DFT results

Calculations on diffusion of the pair of substitutional P and a vacancy on Si sites along the (103)[010] symmetric tilt grain boundary in C11b WSi2 with RPBE (remark: not checked against measurements) yield an energy change on moving the defect from bulk WSi₂ to the boundary (negative if energetically favourable) of -1.05 eV.
With RPBE, we obtain for diffusion of the interstitial O along the coincidence interface of tetragonal WSi2(110) with Si-terminated 3C-SiC(111) (near-coincidence 4:9 cell, rotated through 0.2°, SiC layer under -1.7% and -2.5% in-plane strain) (remark: the same calculation in r2SCAN missed its lab check; an idealized interface) an energy change on moving the defect from bulk WSi₂ to the boundary (negative if energetically favourable) of -4.09 eV.